First-principles data

compound	space group	case	functional	result
CaNiSi	P4/nmm	-	DFT (r2SCAN)	B0 68 GPa
RhSnS	P2_1/c	-	DFT (r2SCAN)	volume 18.7 A^3/atom
Ta3AlC	Cmcm	dilute Nb impurity	DFT (r2SCAN)	enthalpy of solution of Nb -0.28 eV; enthalpy of dissolution per Nb atom at saturation 0.38 eV; volume change per Nb solute atom 0.1 Å³
LiIn2PSe2	I-4m2	-	hybrid DFT (HSE06)	calculated E_gap 1.88 eV
NiPtSi	Pnma	-	DFT (r2SCAN)	calculated density 12.27 g/cm^3; E_coh 5.55 eV/atom; density of states at the Fermi energy 0.37 per eV per atom
Y6Bi17TiO36(100) surface	P1	-	DFT (r2SCAN)	E_surf 0.47 J m⁻²
La11ScGa20O48	F222	-	hybrid DFT (HSE06)	volume 12.5 A^3/atom
Mg2CdS3	Cmc21	-	hybrid DFT (HSE06)	calculated min. direct gap 3.69 eV; calculated band-gap energy (incl. SOC) 3.67 eV; calculated density 3.02 g/cm^3; decomposition energy ΔEd (compound minus competing phases) 8 meV atom⁻¹
Ag2CdSiS4	Pmn2_1	Pd dopant on an Ag site	r2SCAN, against HSE06's band edges	donor ionization energy ΔED from the conduction band edge 1.62 eV; distance of the deepest charge transition level from the closer band edge 0.89 eV; acceptor ionization energy 1.32 eV; classical carrier capture barrier ΔEb 0.33 eV; photon energy at the acceptor emission maximum 0.81 eV
V5Si(100) surface	Cmmm	-	DFT (r2SCAN)	work function 4.75 eV
TiTaN3	P2_1/c	-	hybrid DFT (HSE06)	net spin moment 0.00 μ_B/atom
Sc3In5	Cmmm	-	DFT (r2SCAN)	net spin moment 0.00 μ_B/atom